DFT results

Ag4AsPS6 (Cm) by r2SCAN → net magnetic moment μ 0.00 μB per atom
CsYHf2Te6 (Cmc21) by r2SCAN+rVV10 → net magnetic moment μ 0.00 μB per atom
Zr3TiNbBeB9 (P3m1) by r2SCAN → net magnetic moment μ 0.00 μB per atom
claudetite I (As2O3) by r2SCAN+rVV10 → net magnetic moment μ 0.00 μB per atom